Computed values

SiH3Cl adsorbed on Ru(0001), with a quarter layer of O in hcp hollows (2×2), coverage 0.99 per nm², intact
functional: vdW-DF2
remark: at best metastable, as a reacted form is lower in r2SCAN+rVV10
shortest bond from adsorbate Cl to surface Ru: 2.85 Å

TiCl₄ adsorbed at the bare (110) facet of RuO₂, non-dissociative adsorption, θ = 0.85 nm⁻²
functional: vdW-DF2
remark: at best metastable, as a reacted form is lower in r2SCAN+rVV10
shortest bond from adsorbate Cl to surface Ru: 2.69 Å

ClF3 adsorbed on bare RuAl(110), coverage 1.00 per nm², reacted: split into Cl (on Al and Ru), F (on Al and Ru) and 2 × F (on Al), 3 Cl-F bonds opened
functional: r2SCAN+rVV10
shortest bond from adsorbate Cl to surface Ru: 2.53 Å
shortest bond from adsorbate F to surface Ru: 2.43 Å
shortest bond from adsorbate Cl to surface Al: 2.33 Å
shortest bond from adsorbate F to surface Al: 1.75 Å